Computed values

According to r²SCAN+rVV10 with HSE06 band edges, the K$_2$PtS$_2$ (011) [Immm]/InP (100) [F-43m] interface, coincidence cell 2 has a barrier height for holes going from K$_2$PtS$_2$ to InP of -0.102 eV and a barrier height for electrons going from InP to K$_2$PtS$_2$ of 0.920 eV.

According to r²SCAN+rVV10 with HSE06 band edges, the SrCaGe (001) [Pnma]/Al$_2$O$_3$ (11-23) [R-3c] interface, coincidence cell 3 has a barrier height for holes going from SrCaGe to Al$_2$O$_3$ of 4.88 eV and a barrier height for electrons going from Al$_2$O$_3$ to SrCaGe of -2.46 eV.

According to r²SCAN+rVV10 with HSE06 band edges, the BN (110) [F-43m]/PtO$_2$ (010) [Pnnm] interface has a barrier height for holes going from BN to PtO$_2$ of -0.443 eV and a barrier height for electrons going from PtO$_2$ to BN of 3.24 eV.

At the r²SCAN+rVV10 with HSE06 band edges level, Fm-3m CsF(100) on Fd-3m Ge(100), fit 4 shows a barrier height for holes going from CsF to Ge of -4.35 eV and a barrier height for electrons going from Ge to CsF of 2.33 eV.